| formula | functional | remark | segregation energy from the same defect in bulk IrAl (negative if bound) [eV] |
|---|---|---|---|
| Ir self-interstitial diffusion along a grain boundary in CsCl-type IrAl (Σ3 symmetric tilt, plane (111), axis [1-10]) | DFT-PBEsol | not checked against measurements | -8.53 |